{"compound": "TlW₃Te₃", "space_group": "P6₃/m", "method": "r2SCAN+rVV10", "density [g cm⁻³]": 10.37, "energy relative to competing phases [meV atom⁻¹]": -5, "E_coh per atom [eV per atom]": 5.15, "N(EF) [per eV per atom]": 0.07}
{"compound": "Ca₁₅Sn₁₆RuO₄₈", "space_group": "R3", "method": "B3LYP", "ΔEf [eV per atom]": -2.29}